First-principles data

| crystal | symmetry | case | theory | remark | result |
|---|---|---|---|---|---|
| Al2Hf5C3 | R-3m | - | r²SCAN | - | shortest Hf–C bond length 2.23 angstrom; shortest Hf–Al bond length 3.00 angstrom |
| CuAu-ordered In0.5Ga0.5P | - | hole transport | r2SCAN with spin–orbit coupling | - | peak relaxation-time-normalized power factor at 300 K with S at least 100 μV K⁻¹ in absolute value 9.4 ×10¹⁰ W/(m K² s); peak relaxation-time-normalized power factor at 600 K with S at least 100 μV K⁻¹ in absolute value 38 ×10¹⁰ W/(m K² s) |
| Li12Na2KCsSi4O16 | I4/m | electron transport | HSE06 with spin–orbit coupling | - | thermopower at 600 K for a doping level of 1e+18 cm⁻³ -502 μV/K; thermopower at 600 K for a doping level of 1e+19 cm⁻³ -306 μV/K; thermopower at 600 K for a doping level of 1e+20 cm⁻³ -130 μV/K |
| Bi2SrO6 | P6_3/mcm | at T = 300 K | r²SCAN | - | median mean free path of heat-carrying phonons 51 nm; median vg (heat carriers) 2.2 km/s; median relaxation time of heat-carrying phonons 18 ps |
| Mo2ZrO8 | C2/m | hole transport | r2SCAN with spin–orbit coupling | - | thermopower at 600 K for a doping level of 1e+18 cm⁻³ 779 μV/K; thermopower at 600 K for a doping level of 1e+19 cm⁻³ 581 μV/K; thermopower at 600 K for a doping level of 1e+20 cm⁻³ 384 μV/K; thermopower at 600 K for a doping level of 1e+21 cm⁻³ 194 μV/K |
| zinc-blende AlP | F-43m | - | r²SCAN | signs depend on the cell's orientation | d14 0.0 pC/N |
| MgV2O10P2 | C2/m | at T = 600 K | r2SCAN+U | - | median mean free path of heat-carrying phonons 9.8 nm; median vg (heat carriers) 3.5 km/s; median relaxation time of heat-carrying phonons 2.5 ps |
| ordered Mg0.5Zn0.5S | P-4m2 | - | r²SCAN | - | low-frequency dielectric constant 7 |
| GaCo4Mn3 | I4/mmm | - | r²SCAN | - | rms vibrational amplitude of manganese in the c direction at 298 K 0.060 angstrom; u_rms,⊥c(Mn, 298 K) 0.059 angstrom; rms vibrational amplitude of cobalt in the c direction at 298 K 0.061 angstrom; u_rms,⊥c(Co, 298 K) 0.061 angstrom; rms vibrational amplitude of gallium in the c direction at 298 K 0.063 angstrom; u_rms,⊥c(Ga, 298 K) 0.064 angstrom |
| YBiO4 | I41/a | electrons | HSE06 with spin–orbit coupling | - | thermopower at 300 K for a doping level of 1e+18 cm⁻³ -378 μV/K; thermopower at 300 K for a doping level of 1e+19 cm⁻³ -190 μV/K; thermopower at 300 K for a doping level of 1e+20 cm⁻³ -59 μV/K |
| GaTi2N MAX phase | - | at T = 300 K | r²SCAN | metallic, and in good metals electrons carry most of the heat; the lattice part leaves out scattering by electrons, so may be too high | electronic thermal conductivity from the Wiedemann–Franz law at 300 K 33 W m⁻¹ K⁻¹; lattice thermal conductivity κL in the a direction 20 W m⁻¹ K⁻¹; lattice contribution to the b-axis thermal conductivity 20 W m⁻¹ K⁻¹; κ_lat (c axis) 13 W m⁻¹ K⁻¹ |
| Al4CdP4Se | R3m | at T = 600 K | r²SCAN | - | intragrain lattice thermal conductivity along a for a grain size of 100 nm 7.7 W m⁻¹ K⁻¹; phonon thermal conductivity in the b direction inside one 100 nm grain 7.7 W m⁻¹ K⁻¹; lattice thermal conductivity along the c axis within a single 100 nm grain 1.3 W m⁻¹ K⁻¹ |
| KScO2 | R-3m | - | HSE06 | - | optical dielectric constant 3.39; RI 1.84; double refraction 0.136; reflectance in the transparent region below the gap 0.088; αe 5.78 Å³ per formula unit |
| SiTe | Cmc2_1 | at T = 600 K | r2SCAN+rVV10 | - | median velocity of phonons carrying heat along the worst-conducting direction 1.2 km/s; median lifetime of phonons carrying heat along the worst-conducting direction 23 ps |
| CrAgTe2 | R3m | - | r2SCAN+rVV10 | - | phonon band centre 124 cm^-1; Debye temperature ΘD based on the mean phonon frequency ⟨ω⟩ 238 K; largest gap in the phonon spectrum 31 cm^-1; phonon zero-point energy EZP 23.1 meV per atom; cv at 298 K 0.232 J/g·K |
| Ti11Ba4O26 | P1 | - | r²SCAN | - | Raman shift Δν̃ of the most intense peak 910 cm^-1; percentage share of the strongest Raman line in the spectrum's area 4; Raman efficiency dS/dΩ of the most intense line 120 ×10⁻⁹ per cm per sr; spectrally integrated Raman efficiency (all bands) 2800 ×10⁻⁹ per cm per sr; mean optical dielectric constant 4.89 |